Calculated properties

ordered Rb<sub>0.5</sub>Li<sub>0.5</sub>Cl (space group P3<sub>1</sub>21) by r²SCAN => maximum thickness-mode coupling k_t² for longitudinal bulk acoustic waves 5.2 %, d<sub>33</sub>,max 24.3 pC/N, piezoelectric coefficient e<sub>33</sub> along the direction of its maximum 0.25 C/m², largest thin-film transverse piezoelectric coefficient e31,f 0.40 C/m², g<sub>33</sub>,max 425.0 mV m/N, (e<sub>31</sub>,f²/ε)_max 3.3 GPa
ZrTe<sub>2</sub>Br<sub>5</sub> (space group C2/m) by r2SCAN+D4 => formation energy -1.07 eV/atom
Zn<sub>2</sub>B<sub>2</sub>O<sub>5</sub> (space group Cm), gap: HSE06, wavelength: 589, thickness: 500 by r2SCAN+rVV10 with independent particles and HSE06's gap, at long wavelengths => static refractive index in the independent-particle approximation 1.67, independent-particle birefringence Δn in the long-wavelength limit 0.078
Ti<sub>2</sub>VB<sub>4</sub>C (space group R-3m) by r²SCAN => D<sub>calc</sub> 4.85 g/cc, E<sub>hull</sub> (compound itself excluded from the hull) 53 meV/atom, E<sub>coh</sub> per atom 6.74 eV/atom, DOS at the Fermi level 0.29 per eV per atom
lanthanum osmium hydride LaOsH<sub>6</sub> (space group P-1) by r²SCAN => D<sub>calc</sub> 7.20 g/cc, E<sub>hull</sub> (compound itself excluded from the hull) 200 meV/atom, E<sub>coh</sub> per atom 3.51 eV/atom
titanium(III) oxide (space group Cmcm), wavelength: 633, thickness: 10 by r2SCAN+rVV10 => optical reflectance for 633 nm light 43 %, quasi-static Q<sub>LSPR</sub> (−ε<sub>1</sub>/ε<sub>2</sub>) at 633 nm 0.00, L* value 70, color coordinate a* -7, CIE b* 18, C* 19
calcium manganese platinum germanide CaMnPtGe<sub>2</sub> (space group P4/nmm) by r²SCAN => current spin polarization (I<sub>maj</sub> − I<sub>min</sub>)/(I<sub>maj</sub> + I<sub>min</sub>) 0.0 %, minimum directional plasma frequency 1.48 eV, max. eigenvalue of the ω<sub>p</sub> tensor 4.47 eV, ρ<sub>0λ</sub> 20.3 10⁻¹⁶ Ω m², minimum ρλ over the transport axes 14.6 10⁻¹⁶ Ω m², worst-axis ρλ product 93.1 10⁻¹⁶ Ω m²
InNbO3 (space group R-3) by r2SCAN+rVV10 => magnetic moment 0.00 μB per atom
barium protactinium phosphide BaPaP<sub>2</sub> (space group R-3m) by GGA-PBEsol => calculated E<sub>gap</sub> 0.00 eV
cesium yttrium zinc telluride CsY<sub>3</sub>Zn<sub>4</sub>Te<sub>2</sub> (space group P6<sub>3</sub>/mmc) by r²SCAN => formation energy -0.91 eV/atom
lanthanum yttrium silicide La<sub>3</sub>YSi<sub>4</sub> (space group Amm2) by r²SCAN => formation energy -0.80 eV/atom
vanadium nickel phosphide VNiP (space group P-62m) by r²SCAN => magnetic moment 0.53 μB per atom
monoclinic neodymium dititanate (space group P2<sub>1</sub>) by r²SCAN => formation energy -3.60 eV/atom
LaRuCH<sub>2</sub> (space group P4/mmm) by r2SCAN+rVV10 => formation energy -0.38 eV/atom
LaSiI (space group P-3m1) by r2SCAN+rVV10 => atomic volume 30.5 Å³/atom
sodium calcium nitride Na<sub>2</sub>Ca<sub>2</sub>N (space group P-3m1) by r²SCAN => atomic volume 28.7 Å³/atom